{"formula": "CaCu2In", "sg": "Pmma", "case": "neutral O interstitial, 32-atom cell, from the pure elements", "xc": "PBEsol", "E_f [eV]": -3.0}
{"formula": "Bi4Sb2SeTe8", "case": "neutral Bi vacancy (next to 2 Se and 4 Te) in a sheet, 30-atom cell, from the pure elements", "xc": "r2SCAN+D3(BJ)-ATM", "remark": "doubtful: it includes the strain energy of another functional's geometry", "E_f [eV]": 2.1}
{"formula": "Al2Ga4N3P3", "sg": "No. 3", "case": "neutral Al-site vacancy (site 2 of 2), 24-atom cell, from the pure elements", "xc": "SevenNet-l3i5+D3(BJ) (machine-learned potential)", "E_f [eV]": 2.6}
{"formula": "HfGeO4", "sg": "No. 65", "case": "neutral O-site vacancy (next to 1 Ge and 2 Hf), 24-atom cell, from the pure elements", "xc": "r²SCAN", "E_f [eV]": 5.7}
{"formula": "Al2GaP2Sb", "sg": "No. 44", "case": "neutral antisite Sb on the Ga sublattice, 30-atom cell, from the pure elements", "xc": "LDA", "remark": "doubtful: it includes the strain energy of another functional's geometry", "E_f [eV]": 1.9}
{"formula": "Ga3ZnZr2", "sg": "No. 166", "case": "neutral Zr-site vacancy, 24-atom cell, from the pure elements", "xc": "MACE-MPA-0 (machine-learned potential)", "E_f [eV]": 2.1}
{"formula": "Zn2Hg3SeTe4", "sg": "No. 44", "case": "neutral Hg-site vacancy (site 2 of 3), 30-atom cell, from the pure elements", "xc": "PBEsol", "E_f [eV]": 1.6}
{"formula": "PbTa3S6", "sg": "No. 193", "case": "neutral antisite Pb on the S sublattice, 40-atom cell, from the pure elements", "xc": "r²SCAN", "E_f [eV]": 3.7}
{"formula": "Zr4CuGa", "sg": "I422", "case": "neutral Ga-on-Zr antisite, 24-atom cell, from the pure elements", "xc": "r2SCAN+SOC", "remark": "doubtful: it includes the strain energy of another functional's geometry", "E_f [eV]": 0.2}
{"formula": "La3NPBi", "sg": "No. 11", "case": "neutral La-site vacancy (5-fold site), 24-atom cell, from the pure elements", "xc": "LDA", "remark": "doubtful: it includes the strain energy of another functional's geometry", "E_f [eV]": 5.1}
{"formula": "Sn3Si4Ge7", "sg": "No. 44", "case": "neutral antisite Si on the Sn sublattice (site 1 of 3), 28-atom cell, from the pure elements", "xc": "r²SCAN", "E_f [eV]": -0.1}
{"formula": "Al2Mo3W3", "sg": "No. 155", "case": "neutral Mo-site vacancy, 32-atom cell, from the pure elements", "xc": "rSCAN", "remark": "doubtful: it includes the strain energy of another functional's geometry", "E_f [eV]": 3.8}
{"formula": "CeMo2CSi2", "sg": "P4/mmm", "case": "neutral Si vacancy, 24-atom cell, from the pure elements", "xc": "GAM", "E_f [eV]": 3.1}
{"formula": "PdLa2Si3", "sg": "No. 69", "case": "neutral antisite Si on the Pd sublattice, 24-atom cell, from the pure elements", "xc": "TM", "remark": "doubtful: it includes the strain energy of another functional's geometry", "E_f [eV]": 0.8}
{"formula": "Rh12Zr3Sc", "sg": "No. 123", "case": "neutral antisite Zr on the Rh sublattice (site 4 of 5), 32-atom cell, from the pure elements", "xc": "r²SCAN", "E_f [eV]": -0.4}
{"formula": "Ti2Pd2InSb", "sg": "Fdd2", "case": "neutral Ti-on-Pd antisite, 24-atom cell, from the pure elements", "xc": "PBEsol", "E_f [eV]": 3.3}